S<sub>3</sub>Se<sub>5</sub>Ta<sub>2</sub>W<sub>2</sub> [P3m1] by r2SCAN meta-GGA → density of states within about 0.4 eV of the Fermi energy 0.352 states/eV per atom
C<sub>4</sub>Hf<sub>3</sub>Mo [R-3m] by GGA-PBE → density of states within about 0.4 eV of the Fermi energy 0.234 states/eV per atom
AsFeNa [P4/nmm] by DFT-LDA → density of states within about 0.4 eV of the Fermi energy 0.571 states/eV per atom
rock salt NZr [Fm-3m] by GGA-PBEsol → density of states within about 0.4 eV of the Fermi energy 0.321 states/eV per atom